First-principles data

SrPd2As2 (I4/mmm, No. 139) (after r2SCAN structural relaxation) was studied in r²SCAN + spin-orbit coupling + Boltzmann transport with a constant mean free path (remark: the same calculation in r2SCAN missed its lab check), where its effective carrier density derived from the magnitude of the averaged Hall coefficient at 295 K equals 19.2 ×10²² cm⁻³ and its Hall mobility at 295 K normalized to a 1 nm mean free path equals 0.218 cm2/V·s. Within ωB97M-V//ωB97X-D3(BJ), gaseous CHF2CHCF3 (remark: not checked against measurements) is found to have an AIE (cation rearranges) of 8.99 eV. SiH2I2 adsorbed on a-Si3N4 surface bearing 4.3 NH2 groups and 4.3 NH groups per nm² (1.16 nm² periodic slab model) was studied in transition-state theory on r²SCAN+rVV10 (remark: not checked against measurements; one patch of a glass that a learned potential made; the adsorbed molecule has a nearly broken bond; the slab has a lower form), where its molecular desorption activation energy from the local Arrhenius slope at 250 °C equals 0.90 eV, its log10(A_des / s⁻¹) for molecular desorption at 250 °C equals 17.7, its common logarithm of k_des in s⁻¹ for the molecularly adsorbed species leaving intact at 150 °C equals 7.0, its common logarithm of k_des in s⁻¹ for the molecularly adsorbed species leaving intact at 250 °C equals 9.0, its common logarithm of k_des in s⁻¹ for the molecularly adsorbed species leaving intact at 350 °C equals 10.4 and its common logarithm of k_des in s⁻¹ for the molecularly adsorbed species leaving intact at 450 °C equals 11.4. the H dissociation step SiH2N(C(CH3)(NCH(CH3)2))(CH(CH3)2)(ad) → SiHN(C(CH3)(NCH(CH3)2))(CH(CH3)2)(ad) + H(ad) on the Co/Si-terminated CoSi2(110) slab was studied in r²SCAN+rVV10//rev-vdW-DF2 (remark: not checked against measurements), where its reaction energy E_rxn, non-interacting separate adsorbates equals -0.09 eV. Within r²SCAN+rVV10, HF adsorbed at 0.5 nm⁻² on hydroxylated bixbyite Y2O3(111) bearing 3.1 bridge-bonded OH per nm² (in-plane supercell area: 1.94 nm2) (remark: from a provisional projection) is found to have a mean H-O ICOHP for added H bonded to 1 O of -9.36 eV and a mean H-O bond order (ICOBI) for added H bonded to 1 O of 0.82. Within ωB97M-V/SMD//B3LYP-D4 with no outer waters, the aqueous conversion of [Fe(C4H5NO4)(H2O)3]⁺ (octahedral, sextet, ligand bound by 1 amine N and 2 carboxyl O) to [Fe(C4H6NO4)(OH)(H2O)2]⁺ (octahedral, sextet, ligand bound by 1 amine N and 2 carboxyl O, protonated at carboxyl O) (balanced by liquid water; ligand, in any protonation state: L-aspartate) (remark: not checked against measurements) is found to have a ΔG⦵ at 25 °C of 10.3 kJ/mol. The complex formed by an O vacancy and Al-site C in sapphire (aluminum(III) oxide) (charge 0, spin 1/2, about C1 symmetry, nucleus: Al with 5 O at 1.85 to 2.00 Å and 1 C at 2.23 Å, 2.23 Å from the atom with the most spin) was studied in DD-PBE0 on HSE06 geometries (remark: this charge is never the stable one; the isotropic part lacks core polarization), where its ²⁷Al Fermi contact coupling A_iso equals 73.3 MHz and its ²⁷Al anisotropic hyperfine constant b (A∥ = a + 2b) equals 7.33 MHz. InGaZnO4 (R3m) with Si on 25% of the Zn sites (3.1×10²¹ cm⁻³) (crystal with Ga and Zn in separate layers, periodic array of neutral dopants, at the undoped r2SCAN lattice, no spin-orbit coupling) was studied in TASK on r²SCAN geometries (remark: not checked against measurements; the valence band edge is ill-defined), where its energy shift upon doping of the lowest component of the split valence band maximum equals -1.251 eV, its spectral weight w of the lowest-lying state split from the VB edge equals 18 %, its shift of the second-lowest VBM sublevel (doped − undoped) equals -0.443 eV and its spectral weight of the second-lowest sublevel of the split valence band edge equals 28 %. Within spin-polarized r²SCAN+rVV10 on geometries relaxed without spin, a PbTiO3(001) thin-film capacitor (polar tetragonal P4mm phase) with Ir-terminated IrAl(001) electrodes at zero bias (short circuit) (16 cation planes thick, ending in TiO2 below and PbO above, CsCl-type IrAl strained to fit the film, abrupt single-domain model, polarized toward the top interface) (remark: the same calculation in HSE06 missed its lab check; the electrode is strained by up to 8.3%) is found to have an electron barrier height for polarization directed away from the interface of 0.79 eV, an electron SBH at the interface on the head side of the polarization vector of 0.75 eV, an E_F − E_V at the interface that the polarisation points away from of 1.25 eV and a φ_Bp at the interface where P points from the film into the electrode of 1.29 eV. the aqueous cleavage of the Si-Si bond of SiH(OH)-SiH2 in the ring SiH(OH)(SiH2)3 (a cluster model of amorphous silicon) by water (3 additional explicit water molecules, pure water, direct pathway without an adduct) was studied in LC-ωPBE-D3(BJ)/SMD//B3LYP-D4 (remark: this method missed its lab check), where its Gibbs energy of activation at 25 °C taken as the largest increase from the reactants or any preceding minimum equals 76.4 kJ/mol and its log10(k_Eyring/s⁻¹) per bond at 25 °C in pure water equals -0.6. Within r²SCAN+rVV10, one Bi atom on free-standing pristine monolayer 1T-SnS2 (at its deepest site) is found to have an out-of-plane distance from the centre plane of the sheet of 0.45 Å, a Bader partial charge of bismuth of 1.35 e and a shortest Bi–S distance d_min of 2.65 Å. Within r²SCAN+rVV10//rev-vdW-DF2, the sublimation Al2(C5H8N3)2(Me)4(s) → Al2(C5H8N3)2(Me)4(g) (C5H8N3 has SMILES C1CN2CC[N-]C2=N1) (molecular crystal, space group P-1, 2 formula units per primitive cell, an ordered model of a disordered crystal) (remark: the same calculation in rev-vdW-DF2 missed its lab check on differences between like compounds) is found to have a sublimation energy excluding zero-point and thermal contributions of 157.6 kJ/mol and an approximate solid-to-gas enthalpy change at 298 K (static energy change − 2RT) of 152.6 kJ/mol. Within PBEsol on r²SCAN geometries, Ni impurity in ZrB2 (zirconium boride) (P6/mmm, No. 191) (element-rich limits at μ_i = μ_i(pure element) or where a vacancy formation energy reaches zero, other compounds neglected) (remark: not checked against measurements; may not be converged with the cell's size; this route is in doubt) is found to have an activation energy for interstitial diffusion at equilibrium under Zr-rich conditions, referenced to the most stable site of 6.91 eV and an activation energy for interstitial diffusion at equilibrium under B-rich conditions, referenced to the most stable site of 5.88 eV. interstitial H in amorphous In-Ga-Zn-O with an In:Ga:Zn atomic ratio of 2:2:1 (sample #1 (168 atoms), Fermi level at the CBM, relative to ½H2) was studied in HISS (remark: a learned potential made the glass; the activation energy is too high, to judge by measurements), where its formation plus migration energy for long-range diffusion, from the lowest-energy site, charge state +1 equals 0.64 eV. MgCl⁻ formation through loss of neutral CF3 in DEA to gaseous Mg(CF3)Cl was studied in PBE0-D3(BJ)//ωB97X-D3(BJ) (remark: not checked against measurements), where its thermodynamic energy threshold E_thr at 0 K equals 1.04 eV. Within optB88-vdW//rev-vdW-DF2, *SiHOH → *SiOH + *H over Ru(10-11) (remark: the same calculation in rev-vdW-DF2 missed its lab check) is found to have an activation energy from the adsorbed reactant of 0.01 eV.